Simulation summary

DFT-r2SCAN run on Pd6VSe2S6 (R3) (remark: the magnetic order is undecided) finished: maximum atomic magnetic moment μ_max = 1.14 μ_B, magnetization = 0.04 T, E(lowest non-FM order) − E(FM) = 0.0 meV per magnetic atom
r2SCAN+U run on rhombohedral Ni5Ba6O15 (R32) (remark: the magnetic order is undecided) finished: maximum atomic magnetic moment μ_max = 1.69 μ_B, magnetization = 0.06 T, E(lowest non-FM order) − E(FM) = 0.0 meV per magnetic atom